First-principles data

Cu₂MgSiSe₂Te₂ [C2]; DFT-PBEsol; mean electron effective mass: 0.10 electron masses
gallium orthoarsenate [Cmmm]; PET-OMAD-S (machine-learned potential); bulk modulus: 193 GPa
MoSi2-type AlAu₂; DFT-HSE06 (remark: without LO-TO splitting); highest zone-center phonon frequency: 198 cm⁻¹
AlSnSe3 [P-31m]; r2SCAN+rVV10; mean electron effective mass: 0.14 electron masses
Cu3In3SeS5 [P31m]; PET-OMat-S (machine-learned potential); shear modulus (Hill average): 18.69 GPa; Young's modulus (Hill average): 50.68 GPa; elastic constant C11: 90.59 GPa; elastic constant C12: 49.28 GPa; elastic constant C13: 33.89 GPa; elastic constant C33: 111.4 GPa
intermetallic RuCu₂Al₃ [P3̄m1]; r2SCAN+SOC; computed band gap: 0.00 eV
TiTaMo4 [Cmmm]; DFT-r2SCAN; volume: 16.0 Å³ per atom
lead metastannate [Cmcm]; HISS; lowest optical phonon at the zone centre (negative if imaginary): 52.09 cm⁻¹
strontium scandium oxide (Sr₂Sc₂O₅) [C2/m]; r2SCAN+D3(BJ)-ATM; volume: 13.9 Å³ per atom
Bi₂OSe₂ [C2/m]; DFT-PBEsol (remark: doubtful: it includes the strain energy of another functional's geometry); formation energy: -0.63 eV per atom
intermetallic TiTa₄ [R3̄m]; EAM (force field) (remark: without LO-TO splitting); highest zone-center phonon frequency: 227 cm⁻¹
Al₅AsSb₄ [R3m]; DFT-r2SCAN; lowest optical phonon at the zone centre (negative if imaginary): 40.88 cm⁻¹
radium strontium bromide (Ra₂SrBr₆) [P6̄2m]; DFT-HSE06; computed smallest direct gap: 4.762 eV
MgHg₃TeSe₃ [Cm]; TASK; hole mass (harmonic mean over directions): 0.247 m_e
YPd6Zn [P4/mmm]; r2SCAN+rVV10 (remark: doubtful: it includes the strain energy of another functional's geometry); formation energy: -0.59 eV per atom
Nb3Ru2Mo [Amm2]; DFT-HSE06; density of states within about 0.2 eV of the Fermi level: 0.552 states/eV per atom
intermetallic HfZrIn [P4/nmm], -1.2% equibiaxial strain in (110); r2SCAN+SOC; density of states within about 0.2 eV of the Fermi level: 0.815 states/eV per atom
intermetallic Y₂ZrAl₆ [P6/mmm], using the Sc₂ZrAl₆ cell parameters; DFT-r2SCAN; resistivity from phonons at 300 K (in the basal plane): 26.34 μΩ cm; resistivity from phonons at 300 K (along c): 6.019 μΩ cm; electron-phonon coupling constant λ: 0.211; electrons' mean free path at 300 K: 13.96 nm
rubidium beryllium arsenide (RbBe₄As₃) [P4/mmm], using the KBe₄As₃ cell parameters; DFT (LDA); computed band gap: 0.40 eV
LiCaCO₃F [P6̄m2]; SevenNet-0 (machine-learned potential); formation energy: -2.33 eV per atom
indium(III) arsenate [I4₁/amd]; DFT-PBEsol; elastic constant C13: 115.6 GPa; elastic constant C33: 350.8 GPa; elastic constant C44: 60.20 GPa; Poisson's ratio (Hill average): 0.326; longitudinal speed of sound in a polycrystal: 6.114 km/s; transverse speed of sound in a polycrystal: 3.109 km/s
cadmium manganese selenide (CdMnSe₂) [Pmm2]; DFT-PBEsol (remark: not the ground state); net magnetic moment: 1.25 μB per atom
BaCaNiSbO₆ [F4̄3m]; DFT-PBEsol (remark: doubtful: the cell and its end members may not have kept one structure); energy of mixing from Ba2NiSbO6 and Ca2NiSbO6 in the Fm-3m structure: 17.72 meV/atom
intermetallic Hf₃MoAl₂ [P3̄m1]; DFT-PBEsol; bulk modulus: 142 GPa